DFT results

a parallel bilayer of WSe2 in AbA BcB stacking (at +1% biaxial strain, sites lettered from the bottom, anions in capitals) was studied in rev-vdW-DF2 (remark: not checked against measurements), where its calculated band gap equals 1.28 eV. Within HSE06 on r2SCAN+rVV10 geometries, o-HfO2 (Pca2₁, polar) ((001) thin film, -2% biaxial misfit strain, collective polarization reversal with O²⁻ moving across the cation layers, via space group Pbcm) is found to have a calculated band gap (at the transition state) of 5.76 eV. antipolar Pbca-ZrO2 with 6.25% of the host cations replaced by yttrium and 6.25% by niobium (no applied stress, one SQS realization with cell contents Zr28Y2Nb2O64) was studied in HSE06 on r2SCAN+rVV10 geometries (remark: not checked against measurements), where its calculated band gap (counting any defect levels) equals 4.72 eV. wz-Al0.67Sc0.33N with Ti and compensating vacancies on 12.5% and 4.17% of the cation lattice sites, respectively (no applied stress, one SQS realization with cell contents Al24Sc16Ti6N48) was studied in HSE06 on r2SCAN+rVV10 geometries (remark: this method missed its lab check), where its calculated band gap (counting any defect levels) equals 3.27 eV. Within HSE06 on r2SCAN+rVV10 geometries, layered hexagonal (held flat) Al0.75Sc0.25N with Zn on 2.08% of the cation sites and Si on 2.08% of the cation sites (stress-free, one quasi-random Al34Sc12SiZnN48 cell) (remark: this method missed its lab check) is found to have a calculated band gap (counting any defect levels) of 3.17 eV. polar orthorhombic ZrO2 (space group 29) with cation-site Ca at 3.12% and compensating O vacancies on 1.56% of the O sublattice (zero pressure, single Zr31CaO63 SQS realization, uniform (no nucleation or domain walls) switching via Pbcm with through-plane O displacement past the cations) was studied in HSE06 on r2SCAN+rVV10 geometries, where its calculated band gap (at the transition state) equals 4.75 eV. Within DFT (PBEsol), Sn-doped m-HfO2 (space group P21/c), 3.12 cat.% Sn, with uncompensated O vacancies at 1.56% of O sites (no applied stress, one SQS realization with cell contents Hf31SnO63) (remark: not checked against measurements) is found to have a calculated band gap (counting any defect levels) of 2.59 eV. Within HSE06 hybrid DFT, Te-doped monoclinic ZrO2 (P21/c) with 6.25% of cation sites substituted (no applied stress, one SQS realization with cell contents Zr30Te2O64) (remark: not checked against measurements) is found to have a calculated band gap (counting any defect levels) of 4.39 eV.